Calculated properties

At the DFT (PBE) level, Heusler GaZrNi2 shows an enthalpy of formation of -0.54 eV per atom. At the r2SCAN meta-GGA level, TcVLi4O8 (F-43m) shows a calculated smallest direct band-gap energy E_g,dir of 2.18 eV. According to r2SCAN meta-GGA, NbZrSi (P4/nmm) has an enthalpy of formation of -0.80 eV per atom. According to r2SCAN meta-GGA, NaGaO2 (Pna21) has an elastic shear modulus of 34 GPa and a Young's modulus of 91 GPa. At the DFT (PBE) level, Gd3O4 (C2/m) shows an average volume per atom of 16.0 Å^3/atom. At the r2SCAN meta-GGA level, TlNa5S4 (P2_12_12) shows an enthalpy of formation of -1.05 eV per atom. At the DD-r2SCANH with spin-orbit coupling level, scheelite-type WPbO4 (I4_1/a) shows a calculated bandgap energy of 4.92 eV. Experiment gives it a band gap of 3.9 eV (scheelite). According to r2SCANh, CdCaO2 (P6_3mc) has a magnetic moment of 0.00 μB/atom. At the HSE06 hybrid DFT level, Cs2GeI4Cl2 (I4/mmm) shows a calculated smallest direct band-gap energy E_g,dir of 0.60 eV. At the DFT (PBEsol) level, EuClF (P4/nmm) shows an E_g (PBEsol, f bands excluded, Hubbard-I valence) of 5.5 eV. At the r2SCAN+rVV10 level, Au2PdO4 (Immm) shows an elastic shear modulus of 33 GPa and a Young's modulus of 89 GPa. At the r2SCAN meta-GGA level, Ag2FeGeSe4 (Pmn21) shows a density of 5.53 g cm⁻³, a ΔE vs. competing phases of 16 meV atom⁻¹ and an atomization energy per atom of 3.32 eV per atom. At the HSE06 hybrid DFT level, K2As (R-3m) shows a calculated smallest direct band-gap energy E_g,dir of 0.57 eV, a density of 2.48 g cm⁻³ and a ΔE vs. competing phases of 24 meV atom⁻¹. At the r2SCAN+rVV10 level, Ni2BaF6 (P-31m) shows a density of 4.56 g cm⁻³, a ΔE vs. competing phases of 46 meV atom⁻¹ and an atomization energy per atom of 4.84 eV per atom. At the r2SCAN meta-GGA level, InZnLa (P6_3mc) shows a magnetic moment of 0.00 μB/atom. According to r2SCAN meta-GGA, Ti2Ru4SiB (P4/mmm) has an average volume per atom of 12.7 Å^3/atom. At the r2SCAN meta-GGA level, GaNiFe (P6_3/mmc) shows an average volume per atom of 12.2 Å^3/atom. According to G0W0@r2SCAN, AlMg2LiF8 (P312) has a calculated minimum direct gap minus fundamental gap from G0W0, excluding exciton binding of 0.00 eV. According to r2SCAN+rVV10, CaNa2Sb2 (P4/mbm) has a magnetic moment of 0.00 μB/atom. At the AFQMC on the volume (against r2SCAN+rVV10) level, AlRbF4 (P4/mmm) shows an auxiliary-field quantum Monte Carlo correction to the volume of 2.1 %. According to r2SCAN+U, Ac2NiBaO5 (Immm) has an enthalpy of formation of -2.92 eV per atom. At the r2SCAN meta-GGA level, K2NiSe2O6 (R-3m) shows a density of 4.05 g cm⁻³, a ΔE vs. competing phases of -14 meV atom⁻¹ and an atomization energy per atom of 3.95 eV per atom. According to DFT (PBE), U2KSe6 (Immm) has a maximum on-site magnetic moment of 1.91 Bohr magnetons, a μ_0M of 0.19 T, an absolute value of the spin polarization at E_F of 92 % and a FM stabilisation energy against the most favourable competing order of 0.0 meV per magnetic atom. At the r2SCAN meta-GGA level, RuVAs (Pnma) shows a density of 8.60 g cm⁻³, a ΔE vs. competing phases of 18 meV atom⁻¹, an atomization energy per atom of 5.06 eV per atom and an electronic DOS g(E_F) of 0.14 per eV per atom.